| Compound | Symmetry | System | Functional | Remark | Formation energy E_f [eV] |
|---|---|---|---|---|---|
| SnGeTe2 | Cm, #8 | neutral Sn-on-Ge antisite defect (site 3 of 4), pure-element reservoirs, 48-atom supercell | r²SCAN | - | -0.5 |
| Na4TiO4 | P-1 | neutral O vacancy (site 3 of 4), 36-atom cell, from the pure elements | r²SCAN+rVV10 | - | 6.1 |
| CeNiZn | P-62m, #189 | neutral Ni-on-Ce antisite defect, pure-element reservoirs, 27-atom supercell | GGA-PBEsol | - | 2.2 |
| La2Cr2CSi2 | I4/mmm | neutral La vacancy, 35-atom cell, from the pure elements | GGA-PBEsol | - | 3.0 |
| Hf3S4Te2 | P-3m1, #164 | neutral Te vacancy, pure-element reservoirs, 36-atom supercell | PET-OMAD-S (machine-learned potential) | doubtful: it includes the strain energy of another functional's geometry | 2.7 |
| AgAl7 | R-3m, #166 | neutral H interstitial, Ag-rich limit, 32-atom supercell | DFT-LDA | doubtful: it includes the strain energy of another functional's geometry | 0.4 |
| Hf2TaIr | P4/mmm | neutral Ir vacancy, 32-atom cell, from the pure elements | rev-vdW-DF2 | doubtful: it includes the strain energy of another functional's geometry | 2.4 |
| SbP | P-1 | neutral O interstitial, 36-atom cell, Sb-rich | r²SCAN+D3(BJ) | doubtful: it includes the strain energy of another functional's geometry | -1.7 |